Crystal, System, Theory, Remark, Bader effective charge of titanium in the ground state [e], "net Bader charge of the core-ionized titanium atom, core-hole charge included [e]"
"TiSi2(001) (Strukturbericht C54, clean surface)", "surface Ti atom (bonded to H and 8 Si; 0.1 Å below the adsorbate-free surface's top heavy atom) beside intact adsorbed W(NtBu)2(NMe2)2, coverage 0.64 per nm²", r2SCAN on r2SCAN+rVV10 geometries, "the thin slab distorts; the surface is metastable, as it has a lower form; partly dissociated, with a bond stretched by over 18%; a bond of the surface opens", 1.23, 0.83
"hydroxylated anatase TiO2(001), with 4.7 terminal OH per nm²", "surface Ti atom (bonded to 5 O, and to N of the adsorbate; 1.6 Å below the adsorbate-free surface's top heavy atom) beside intact adsorbed HNMe2, coverage 0.78 per nm²", r2SCAN on r2SCAN+rVV10 geometries, "the real surface's full reconstruction is left out; at best metastable, as a reacted form is lower", 2.31, 2.10